First-principles data

Calculations on AgBSe₂ (I4̄2d) with r2SCAN yield a density of 6.01 g/cm³, an energy above competing phases of 54 meV/atom and a cohesive energy of 3.66 eV/atom.
Calculations on InSiS₃ (R3̄) with r²SCAN+rVV10 yield an energy of formation of -0.7 eV per atom.
With HSE06, we obtain for CdCu₂SiSe₂S₂ (Pmn2₁) a net moment of 0.0 μB per atom.
With the Bethe-Salpeter equation for an X-ray absorption spectrum (on r²SCAN's bands), we obtain for XeF₂N₂O₄ (P1̄) a cross-section at the first peak of the F K edge by the Bethe-Salpeter equation of 2.68 Mb.
With r2SCAN, we obtain for Nd5Co2O12 (C2/m) (remark: 4f moments left out; the magnetic order is undecided) a net moment of 0.2 μB per atom.
Calculations on Au₈GeS₆ (Pna2₁) with r2SCAN yield a volume of 23 Å³ per atom.
Calculations on Nb₂Hg₂O₇ (Fd3̄m) with HSE06 yield a computed least direct gap of 2.65 eV, a computed band gap with spin-orbit coupling of 1.99 eV, a density of 8.13 g/cm³ and an energy above competing phases of 4 meV/atom. As measured, it has a band gap of 1.8 eV (n-type electrode).
With r²SCAN+DMFT at 600 K with a fixed double counting, we obtain for GaCo₄Mn₃ (I4/mmm) a resistivity's change with a tenth of the assumed scattering rate of 3 %, a paramagnet's power factor at 600 K by DMFT of 1.4 μW/(cm K²) and an electrons' thermal conductivity at 600 K by DMFT of 9.42 W/(m K).
Calculations on CuZn2GaTe4 (I-42m) with Boltzmann equation in r²SCAN yield a share of the lattice thermal conductivity that is tunnelling between modes at 300 K by the Boltzmann equation in r2SCAN of 1.07 %, a ratio of the best direction's lattice thermal conductivity to the worst's at 300 K by the Boltzmann equation in r2SCAN of 1.01, a lattice thermal conductivity in its worst direction at 300 K by the Boltzmann equation in r2SCAN of 12.13 W/(m K), a mean width of the phonons, as a share of their frequency, at 300 K by the Boltzmann equation in r2SCAN of 1.00 % and a mean lattice thermal conductivity in r2SCAN at 300 K of 12.2 W/(m K).
With r2SCAN, we obtain for zinc-blende aluminum arsenide a lattice thermal conductivity along a at 300 K by the Boltzmann equation in r2SCAN of 102.14 W/(m K), a lattice thermal conductivity along b at 300 K by the Boltzmann equation in r2SCAN of 102.14 W/(m K), a lattice thermal conductivity along c at 300 K by the Boltzmann equation in r2SCAN of 102.14 W/(m K), a free path beyond which half of the heat is carried at 300 K by the Boltzmann equation in r2SCAN of 413.7 nm, a mean lattice thermal conductivity with one isotope of each element at 300 K by the Boltzmann equation in r2SCAN of 102.14 W/(m K) and a share of the heat-carrying phonons' scattering that is by four-phonon collisions at 300 K by the Boltzmann equation in r2SCAN of 17.8 %. Experimentally, it has a thermal conductivity of 0.91 W/(cm K) and a thermal conductivity of 0.91 W/(cm K), or 91 W/(m K) (zincblende, 300 K).
With r²SCAN+U, we obtain for Ag2ZnO4 (I41/amd) a volume of 13 Å³ per atom.
With r²SCAN+rVV10, we obtain for CuThPO (P4/nmm) a density of 9.13 g/cm³, an energy above competing phases of -54 meV/atom, a cohesive energy of 6.43 eV/atom and a states at Fermi level of 0.04 per eV per atom.
With r2SCAN, we obtain for InHgCuTe₃ (Cm) a bulk modulus of 45 GPa.
With r²SCAN+rVV10, we obtain for the (021) surface of TmTe5 (Cmcm) a work function of 4.9 eV.
With HSE06, we obtain for ZnGeF6 (R-3) a computed band gap of 7.3 eV.
Calculations on Pt₂NiSc₄ (I4/mmm) with PBEsol yield a shear modulus of 42 GPa and a Young's modulus of 112 GPa.
With r²SCAN+rVV10, we obtain for SnInSb (Imm2) a volume of 27 Å³ per atom.
Calculations on Ge₃As₂O₉ (P6₃/m) with r2SCAN yield a bulk modulus of 25 GPa.
Calculations on BeB₂C₂ (Pmmn) with r2SCAN yield a lattice thermal conductivity along a at 300 K by the Boltzmann equation in r2SCAN of 164.20 W/(m K), a lattice thermal conductivity along b at 300 K by the Boltzmann equation in r2SCAN of 42.74 W/(m K), a lattice thermal conductivity along c at 300 K by the Boltzmann equation in r2SCAN of 159.64 W/(m K), a free path beyond which half of the heat is carried at 300 K by the Boltzmann equation in r2SCAN of 179.0 nm, a mean lattice thermal conductivity with one isotope of each element at 300 K by the Boltzmann equation in r2SCAN of 130.53 W/(m K) and a share of the heat-carrying phonons' scattering that is by four-phonon collisions at 300 K by the Boltzmann equation in r2SCAN of 3.6 %.
With HSE06, we obtain for Zn₂PbSiN₄ (Pmn2₁) a computed band gap of 1.5 eV.
With HSE06, we obtain for RaZnOSe (Cmcm) a lattice thermal conductivity along a at 300 K by the Boltzmann equation in HSE06 of 1.85 W/(m K), a lattice thermal conductivity along b at 300 K by the Boltzmann equation in HSE06 of 1.27 W/(m K), a lattice thermal conductivity along c at 300 K by the Boltzmann equation in HSE06 of 2.61 W/(m K), a free path beyond which half of the heat is carried at 300 K by the Boltzmann equation in HSE06 of 12.2 nm, a mean lattice thermal conductivity with one isotope of each element at 300 K by the Boltzmann equation in HSE06 of 1.93 W/(m K) and a share of the heat-carrying phonons' scattering that is by four-phonon collisions at 300 K by the Boltzmann equation in HSE06 of 17.9 %.
Calculations on TmCrO3 (Pnma) with Boltzmann equation in r²SCAN+U yield a share of the lattice thermal conductivity that is tunnelling between modes at 300 K by the Boltzmann equation in r2SCAN+U of 3.94 % and a mean width of the phonons, as a share of their frequency, at 300 K by the Boltzmann equation in r2SCAN+U of 1.49 %.
Calculations on Sc₄GeTe₄ (P4₁) (temperature: 300) with Boltzmann equation in r²SCAN+rVV10 yield a mean width of the phonons, as a share of their frequency, at 300 K by the Boltzmann equation in r2SCAN of 1.03 % and a share of the lattice thermal conductivity that is tunnelling between modes at 300 K by the Boltzmann equation in r2SCAN of 6.20 %.
With isotropic Eliashberg theory in r²SCAN, we obtain for VTi₂C₃ (Immm) a superconducting temperature by isotropic Eliashberg theory in r2SCAN, with any correction for spin-orbit coupling of 3.9 K.